DFT results

Compound, Space group, Functional, Result
ThRuSi3, I4mm, PBEsol+SOC, root mean square Fermi speed 0.47 ×10⁶ m/s; coupling weighted logarithmic mean phonon energy 20 meV; coupling weighted root mean square phonon energy 26 meV; lambda times mean square phonon energy 260 meV²; phonon energy below which half of lambda lies 19 meV; highest phonon energy 53 meV
Au2 Bi1, "Fd-3m, no. 227", PBEsol+SOC, root mean square Fermi speed 0.71 ×10⁶ m/s; coupling weighted logarithmic mean phonon energy 5.3 meV; coupling weighted root mean square phonon energy 6.4 meV; lambda times mean square phonon energy 23 meV²; phonon energy below which half of lambda lies 5.3 meV; highest phonon energy 23 meV
Cu2 Sn2 Sr1, "C2/m, no. 12", r2SCAN meta-GGA, root mean square Fermi speed 0.75 ×10⁶ m/s; coupling weighted logarithmic mean phonon energy 11 meV; coupling weighted root mean square phonon energy 13 meV; lambda times mean square phonon energy 63 meV²; phonon energy below which half of lambda lies 11 meV; highest phonon energy 26 meV
N1 Zr2, "P4_2/mnm, no. 136", r2SCAN meta-GGA, root mean square Fermi speed 0.48 ×10⁶ m/s; coupling weighted logarithmic mean phonon energy 26 meV; coupling weighted root mean square phonon energy 35 meV; lambda times mean square phonon energy 500 meV²; phonon energy below which half of lambda lies 24 meV; highest phonon energy 67 meV
Nd2 Sn1 Zn5, "Cmcm, no. 63", r2SCAN meta-GGA, root mean square Fermi speed 0.42 ×10⁶ m/s; coupling weighted logarithmic mean phonon energy 11 meV; coupling weighted root mean square phonon energy 13 meV; lambda times mean square phonon energy 74 meV²; phonon energy below which half of lambda lies 11 meV; highest phonon energy 27 meV
Ge1 Sb1 Zr1, "P4/nmm, no. 129", r2SCAN meta-GGA, root mean square Fermi speed 0.71 ×10⁶ m/s; coupling weighted logarithmic mean phonon energy 17 meV; coupling weighted root mean square phonon energy 19 meV; lambda times mean square phonon energy 130 meV²; phonon energy below which half of lambda lies 19 meV; highest phonon energy 28 meV
Ge3 Ni1 Sm1, "Cmmm, no. 65", r2SCAN meta-GGA, root mean square Fermi speed 0.68 ×10⁶ m/s; coupling weighted logarithmic mean phonon energy 13 meV; coupling weighted root mean square phonon energy 15 meV; lambda times mean square phonon energy 100 meV²; phonon energy below which half of lambda lies 12 meV; highest phonon energy 37 meV
FeAl6, Cmcm, r2SCAN meta-GGA, root mean square Fermi speed 0.41 ×10⁶ m/s; coupling weighted logarithmic mean phonon energy 23 meV; coupling weighted root mean square phonon energy 30 meV; lambda times mean square phonon energy 400 meV²; phonon energy below which half of lambda lies 26 meV; highest phonon energy 58 meV
TiNb5C4, C2/m, r2SCAN meta-GGA, root mean square Fermi speed 0.36 ×10⁶ m/s; coupling weighted logarithmic mean phonon energy 24 meV; coupling weighted root mean square phonon energy 39 meV; lambda times mean square phonon energy 540 meV²; phonon energy below which half of lambda lies 23 meV; highest phonon energy 85 meV
Ca1 La4 Te5, "I4/mmm, no. 139", r2SCAN meta-GGA, root mean square Fermi speed 0.57 ×10⁶ m/s; coupling weighted logarithmic mean phonon energy 9.0 meV; coupling weighted root mean square phonon energy 10 meV; lambda times mean square phonon energy 48 meV²; phonon energy below which half of lambda lies 8.8 meV; highest phonon energy 21 meV
Ag1 Mg1 Zn4, "F-43m, no. 216", r2SCAN meta-GGA, root mean square Fermi speed 0.97 ×10⁶ m/s; coupling weighted logarithmic mean phonon energy 13 meV; coupling weighted root mean square phonon energy 17 meV; lambda times mean square phonon energy 110 meV²; phonon energy below which half of lambda lies 12 meV; highest phonon energy 37 meV
Ge2 Ir1 Sc3 Zn3, "P-62m, no. 189", r2SCAN meta-GGA, root mean square Fermi speed 0.36 ×10⁶ m/s; coupling weighted logarithmic mean phonon energy 14 meV; coupling weighted root mean square phonon energy 18 meV; lambda times mean square phonon energy 150 meV²; phonon energy below which half of lambda lies 17 meV; highest phonon energy 32 meV
C1 Si9 Ti15, "P6_3mc, no. 186", DFT (PBEsol), root mean square Fermi speed 0.20 ×10⁶ m/s; coupling weighted logarithmic mean phonon energy 23 meV; coupling weighted root mean square phonon energy 28 meV; lambda times mean square phonon energy 290 meV²; phonon energy below which half of lambda lies 23 meV; highest phonon energy 70 meV
Cd3 Tb1, "P6_3/mmc, no. 194", r2SCAN meta-GGA, root mean square Fermi speed 0.59 ×10⁶ m/s; coupling weighted logarithmic mean phonon energy 8.0 meV; coupling weighted root mean square phonon energy 10 meV; lambda times mean square phonon energy 42 meV²; phonon energy below which half of lambda lies 9.3 meV; highest phonon energy 18 meV
In4 Sb3 Se1, "I-42m, no. 121", r2SCAN meta-GGA, root mean square Fermi speed 0.66 ×10⁶ m/s; coupling weighted logarithmic mean phonon energy 6.2 meV; coupling weighted root mean square phonon energy 9.7 meV; lambda times mean square phonon energy 43 meV²; phonon energy below which half of lambda lies 5.0 meV; highest phonon energy 21 meV
Co1 Ga1 Th1, "P-62m, no. 189", r2SCAN meta-GGA, root mean square Fermi speed 0.33 ×10⁶ m/s; coupling weighted logarithmic mean phonon energy 12 meV; coupling weighted root mean square phonon energy 14 meV; lambda times mean square phonon energy 97 meV²; phonon energy below which half of lambda lies 13 meV; highest phonon energy 31 meV
Ca4Ir7Sb6, Im-3m, r2SCAN meta-GGA, root mean square Fermi speed 0.26 ×10⁶ m/s; coupling weighted logarithmic mean phonon energy 13 meV; coupling weighted root mean square phonon energy 15 meV; lambda times mean square phonon energy 89 meV²; phonon energy below which half of lambda lies 12 meV; highest phonon energy 31 meV
rock-salt lanthanum monoselenide, "Fm-3m, no. 225", r2SCAN meta-GGA, root mean square Fermi speed 0.69 ×10⁶ m/s; coupling weighted logarithmic mean phonon energy 11 meV; coupling weighted root mean square phonon energy 13 meV; lambda times mean square phonon energy 74 meV²; phonon energy below which half of lambda lies 11 meV; highest phonon energy 22 meV
Nb2AlC MAX phase, P63/mmc, r2SCAN meta-GGA, root mean square Fermi speed 0.57 ×10⁶ m/s; coupling weighted logarithmic mean phonon energy 27 meV; coupling weighted root mean square phonon energy 38 meV; lambda times mean square phonon energy 500 meV²; phonon energy below which half of lambda lies 25 meV; highest phonon energy 80 meV
Sb1 Sc4 Te3, "I4/mmm, no. 139", r2SCAN meta-GGA, root mean square Fermi speed 0.53 ×10⁶ m/s; coupling weighted logarithmic mean phonon energy 14 meV; coupling weighted root mean square phonon energy 16 meV; lambda times mean square phonon energy 100 meV²; phonon energy below which half of lambda lies 15 meV; highest phonon energy 27 meV
In1 Pd2 Sm2, "P4/mbm, no. 127", r2SCAN meta-GGA, root mean square Fermi speed 0.47 ×10⁶ m/s; coupling weighted logarithmic mean phonon energy 9.3 meV; coupling weighted root mean square phonon energy 11 meV; lambda times mean square phonon energy 55 meV²; phonon energy below which half of lambda lies 9.5 meV; highest phonon energy 19 meV
ScCoB4, Pbam, DFT (PBEsol), root mean square Fermi speed 0.29 ×10⁶ m/s; coupling weighted logarithmic mean phonon energy 47 meV; coupling weighted root mean square phonon energy 59 meV; lambda times mean square phonon energy 1200 meV²; phonon energy below which half of lambda lies 50 meV; highest phonon energy 130 meV
In1 Pd1, "Pm-3m, no. 221", r2SCAN meta-GGA, root mean square Fermi speed 1.18 ×10⁶ m/s; coupling weighted logarithmic mean phonon energy 8.6 meV; coupling weighted root mean square phonon energy 10 meV; lambda times mean square phonon energy 51 meV²; phonon energy below which half of lambda lies 8.0 meV; highest phonon energy 21 meV
N2 O1 Ti6, "P-31m, no. 162", r2SCAN meta-GGA, root mean square Fermi speed 0.27 ×10⁶ m/s; coupling weighted logarithmic mean phonon energy 30 meV; coupling weighted root mean square phonon energy 37 meV; lambda times mean square phonon energy 580 meV²; phonon energy below which half of lambda lies 30 meV; highest phonon energy 72 meV
CrB-type ThRu, -, PBEsol+SOC, root mean square Fermi speed 0.42 ×10⁶ m/s; coupling weighted logarithmic mean phonon energy 11 meV; coupling weighted root mean square phonon energy 13 meV; lambda times mean square phonon energy 61 meV²; phonon energy below which half of lambda lies 12 meV; highest phonon energy 22 meV
Ga2 Lu1, "Imma, no. 74", r2SCAN meta-GGA, root mean square Fermi speed 0.61 ×10⁶ m/s; coupling weighted logarithmic mean phonon energy 14 meV; coupling weighted root mean square phonon energy 16 meV; lambda times mean square phonon energy 110 meV²; phonon energy below which half of lambda lies 14 meV; highest phonon energy 28 meV
In3 Rh2 Ti3, "P-62m, no. 189", r2SCAN meta-GGA, root mean square Fermi speed 0.33 ×10⁶ m/s; states of both spins at Fermi level 0.39 per eV per atom; electron phonon coupling lambda 0.28; transport electron phonon coupling 0.30; phonon energy below which half of the transport coupling lies 19 meV; phonon energy below which half of the resistivity at 77 K lies 16 meV
In1 Mg1, "P4/mmm, no. 123", r2SCAN meta-GGA, root mean square Fermi speed 1.49 ×10⁶ m/s; coupling weighted logarithmic mean phonon energy 11 meV; coupling weighted root mean square phonon energy 14 meV; lambda times mean square phonon energy 98 meV²; phonon energy below which half of lambda lies 9.8 meV; highest phonon energy 28 meV
Pt1 Sc2, "Pnma, no. 62", r2SCAN meta-GGA, root mean square Fermi speed 0.19 ×10⁶ m/s; coupling weighted logarithmic mean phonon energy 12 meV; coupling weighted root mean square phonon energy 17 meV; lambda times mean square phonon energy 140 meV²; phonon energy below which half of lambda lies 12 meV; highest phonon energy 33 meV
half-Heusler MgCuSb, F-43m, PBEsol+SOC, root mean square Fermi speed 0.63 ×10⁶ m/s; states of both spins at Fermi level 0.14 per eV per atom; electron phonon coupling lambda 0.13; transport electron phonon coupling 0.13; phonon energy below which half of the transport coupling lies 15 meV; phonon energy below which half of the resistivity at 77 K lies 12 meV
Cu1 Er1 Sb2, "P4/nmm, no. 129", r2SCAN meta-GGA, root mean square Fermi speed 0.87 ×10⁶ m/s; coupling weighted logarithmic mean phonon energy 9.0 meV; coupling weighted root mean square phonon energy 12 meV; lambda times mean square phonon energy 61 meV²; phonon energy below which half of lambda lies 11 meV; highest phonon energy 22 meV
La1 Pd2 Si2, "I4/mmm, no. 139", r2SCAN meta-GGA, root mean square Fermi speed 0.66 ×10⁶ m/s; coupling weighted logarithmic mean phonon energy 15 meV; coupling weighted root mean square phonon energy 21 meV; lambda times mean square phonon energy 180 meV²; phonon energy below which half of lambda lies 13 meV; highest phonon energy 46 meV